Task: estimate the rVV10 result for Hf2PtS4Se2 (P3m1).
Answer: bulk modulus 41 GPa

Task: estimate the DFT-PBEsol result for SrPtCuAs2 (P4/nmm).
Answer: bulk modulus 99 GPa

Q: What does PET-OMat-S (machine-learned potential) give for LaVNiP2 (I-4m2)?
A: The bulk modulus is 98 GPa.

Task: estimate the DFT-r2SCAN result for CdYCu (P-62m).
Answer: bulk modulus 79 GPa

Q: What does DFT-PBEsol give for MgZnPbSnTe4 (P2/m)?
A: The bulk modulus is 50 GPa.

Q: What does PET-OMat-S (machine-learned potential) give for TaNbCr2Mo8 (C2/m)?
A: The bulk modulus is 232 GPa.

Task: estimate the PET-MAD-S 1.6 (machine-learned potential) result for Ta8Pt (Fmmm).
Answer: bulk modulus 166 GPa

Q: What does DFT-PBEsol give for AgNi2GaF8 (Cmmm)?
A: The bulk modulus is 106 GPa.

Q: What does MACE-MPA-0 (machine-learned potential) give for MnFe2Co2 (P-1)?
A: The bulk modulus is 152 GPa.

Q: What does MACE-MPA-0 (machine-learned potential) give for Au3Cu2 (I4/mmm)?
A: The bulk modulus is 132 GPa.

Q: What does SevenNet-l3i5+D3(BJ) (machine-learned potential) give for Nb2Co2GaSb (I-42d)?
A: The bulk modulus is 177 GPa.

Q: What does MACE-MPA-0 (machine-learned potential) give for Sc2Co2Si (C2/c)?
A: The bulk modulus is 115 GPa.

Task: estimate the DFT-PBEsol result for Ag5Cu (Cm).
Answer: bulk modulus 123 GPa

Task: estimate the DFT-PBEsol result for Zr3Ti3CoSe2 (P-62m).
Answer: bulk modulus 145 GPa

Q: What does DFT-PBEsol give for Ti6In2Se (Fm-3m)?
A: The bulk modulus is 109 GPa.

Task: estimate the DFT-PBEsol result for BaRuIrAs2 (I-4m2).
Answer: bulk modulus 91 GPa

Q: What does PET-OMat-S (machine-learned potential) give for Ba4PdRh7Cd4 (Cm)?
A: The bulk modulus is 38 GPa.

Q: What does PET-OMAD-S (machine-learned potential) give for SrCa3Ag8 (C2)?
A: The bulk modulus is 53 GPa.

Q: What does PET-OMAD-S (machine-learned potential) give for NaSr2Pb2B3N6 (Fmmm)?
A: The bulk modulus is 76 GPa.

Task: estimate the DFT-PBEsol result for Sr2InSn (P21/m).
Answer: bulk modulus 33 GPa

Q: What does SevenNet-0 (machine-learned potential) give for ScNi5Ga7 (Imm2)?
A: The bulk modulus is 125 GPa.

Q: What does SevenNet-0 (machine-learned potential) give for Sc3Pd2AlGa3 (P-6)?
A: The bulk modulus is 84 GPa.

Task: estimate the DFT-PBEsol result for Sr2Pd2Bi3 (C2/m).
Answer: bulk modulus 55 GPa

Q: What does DFT-PBEsol give for CsNa4LiBi2 (P3m1)?
A: The bulk modulus is 13 GPa.